Simulation summary

formula	system	functional	remark	net Ir atom uptake per ALD cycle at 100 °C [atoms/nm²]
thermal ALD of Ir on Ir(111) using Ir(EtCp)(COD) and (CH$_{3}$)$_{3}$CNH$_{2}$	doses: 10 Pa for 2 s then 100 Pa for 10 s, with 5 s purges, cod: 1,5-cyclooctadiene	a mean-field microkinetic model on optB88-vdW//rev-vdW-DF2 (worse than guessing on published processes)	this model missed its lab check; the model has no sink for the precursor's carbon, so any that stays limits growth; no growth of Ir, with solid C favoured; that may be false, as this functional puts deposition too far uphill; not yet steady	0.00